PBEsol predicts that PbCrO3 in Pm-3m, no. 221 (remark: not the ground state) has a magnetic moment of 0.40 Bohr magnetons per atom.